amorphous 38.7SiO₂–26.5SrO–24.3TiO₂–10.5Al₂O₃ (mol%); r2SCAN+rVV10 (remark: a learned potential made the glass; this method failed its lab check; its conductivities tend to be low); thermal conductivity at 100 K from Allen-Feldman theory: 0.406 W/(m K); thermal conductivity at 150 K from Allen-Feldman theory: 0.546 W/(m K); thermal conductivity at 200 K from Allen-Feldman theory: 0.643 W/(m K); thermal conductivity at 250 K from Allen-Feldman theory: 0.712 W/(m K); thermal conductivity at 400 K from Allen-Feldman theory: 0.831 W/(m K); thermal conductivity at 500 K from Allen-Feldman theory: 0.872 W/(m K)